With PBEsol, we obtain for monoclinic Sr₂CoAl₂O₆ (C2/m) (remark: doubtful: the gap is so narrow that the bands may be inverted) a harmonic mean of the directional hole effective masses of 5.990 m0.

With r²SCAN, we obtain for monoclinic LiCdInSe₃ (Cm) (under biaxial strain of +3% in the (010) plane) a m_e* of 0.18 m0.

Calculations on SiSn (I-4) (-0.8% biaxial strain in the (001) plane) with LDA yield a calculated direct band gap of 0.726 eV.

Calculations on trigonal SnSeO (P3₁) (under biaxial strain of -1% in the (0001) plane) with HSE06 yield a calculated bandgap of 2.10 eV.

Measurements on SnSe2 (P-3m1) find an electron mass of 0.4 m_e (single crystal, effective mass, n-type, uncertainty 0.2). With LDA, we obtain for 1T-SnSe₂ (P-3m1) (under biaxial strain of -0.75% in the (10-10) plane) a m_e* of 0.33 m0.

Calculations on tetragonal NbRh₄Al₅ (P4/mmm) with PBEsol yield a calculated bandgap of 0.00 eV.

With HSEsol, we obtain for cubic Rh₇Ag (Fm-3m) (+2.4% biaxial (001) strain at constant perpendicular cell length) an average DOS within approximately ±0.2 eV of the Fermi level of 0.913 states/eV per atom, a strain energy E_s of 27.94 meV per atom and a ⟨σ_∥⟩ (tension positive) of 12.88 GPa.

With HSE06, we obtain for orthorhombic Sc₅TiZn₆ (Immm) an atomic volume of 18.4 Å3/atom.

Calculations on orthorhombic PdPbS (Pca2₁) with r²SCAN yield a formation enthalpy of -0.42 eV per atom.

Calculations on tetragonal Au₂CuSb (P4/mmm) with LDA yield a calculated bandgap of 0.00 eV.

Calculations on LiAuF2 (R-3m) with rVV10 yield a harmonic mean of the directional hole effective masses of 0.584 m0.

Calculations on a 2D sheet of Sb₄S₃Se₃ with HSE06@PBE (remark: doubtful) yield an electron affinity (EA) of 4.22 eV.

Calculations on Cd2SnGeS6 (R3) with HSE12s yield a calculated direct band gap of 1.544 eV.

Calculations on trigonal S (P3₂21) (+1.5% strain along the [0001] axis, no transverse cell relaxation) with r2SCAN+D3(BJ) yield a strain energy E_s of 2.220 meV per atom and an applied uniaxial stress (σ > 0 for tension) of 2.125 GPa.

Calculations on hexagonal Fe₂Sn (P6₃/mmc) with HSE06 yield a magnetic moment of 1.77 μB per atom.

With evGW@r2SCAN, we obtain for orthorhombic Ca₂SiSe₄ (Cmmm) a calculated bandgap of 1.53 eV.

Calculations on rhombohedral Hf₂In₂C (R-3m) with PET-OMAD-S (machine-learned potential) yield an atomic volume of 19.0 Å3/atom.

With PBEsol+DMFT, we obtain for RuB (P-6m2) a largest local d moment surviving at long times in the paramagnet of 0.072 μ_B, a largest equal-time local magnetic moment of any d shell of 1.508 μ_B and an effective mass enhancement of 1.133.

Calculations on Hf3Zr3GaBi2 (P-62m) with HSE06 yield a calculated bandgap of 0.00 eV.

Calculations on triclinic NaZnCdInS₄ (P1) (ordering with P1 symmetry, 80% of pairs unlike) with HSE06 yield a calculated bandgap of 2.00 eV.

Calculations on monoclinic FePSe (P2₁/c) (-1.5% strain applied along the [001] axis) with r²SCAN yield a strain energy E_s of 3.701 meV per atom and an applied uniaxial stress (σ > 0 for tension) of -5.426 GPa.

Calculations on cubic WMn₄Al (F-43m) with MACE-MPA-0 (machine-learned potential) yield an incompressibility of 223 GPa.

With r2SCAN+rVV10, we obtain for tetragonal NbW₄Cr₅ (P4/mmm) an average DOS within approximately ±0.2 eV of the Fermi level of 0.603 states/eV per atom.

With PET-OMAD-S (machine-learned potential), we obtain for cubic Zr₆AuSn (Pm-3) a minimum optical phonon frequency ω_min at the Γ point (imaginary modes negative) of 89.30 cm^-1.

Calculations on monoclinic Y₂ScInN₄ (C2/m) with HSE06 yield a calculated bandgap of 1.99 eV.

With r²SCAN, we obtain for trigonal Ba₂CdS₃ (P-3m1) a m_e* of 0.32 m0.

With PBEsol, we obtain for monoclinic Sc₂In₂Al₃N₇ (Cm) (-2.4% strain along the [010] axis, no transverse cell relaxation) a harmonic mean of the directional hole effective masses of 1.086 m0, a strain energy E_s of 7.060 meV per atom and an applied uniaxial stress (σ > 0 for tension) of -9.134 GPa.

Calculations on tetragonal Ca₂HfTiO₆ (P4/mcc) with AK13 (remark: doubtful) yield a m_e* of 1.43 m0.

Calculations on orthorhombic C₆H₃I₃ (P2₁2₁2₁) with rev-vdW-DF2 yield a m_e* of 1.27 m0.

Calculations on rhombohedral NbSn₂S₆ (R-3) with r2SCAN+rVV10 yield a calculated bandgap of 0.00 eV.

Calculations on tetragonal Pd₃NiAu₂ (P4/mmm) (same cell size and shape as Pd₃NiCu₂) with PBEsol+SOC yield a magnetic moment of 0.15 μB per atom.

With PBEsol, we obtain for trigonal MnSnCl₆ (P312) (remark: not the ground state) an atomic volume of 22.8 Å3/atom.